DFT (r2SCAN) predicts that the Gd2KH2S2(0001) surface (P63/mmc, No. 194) has a work function of 1.74 eV.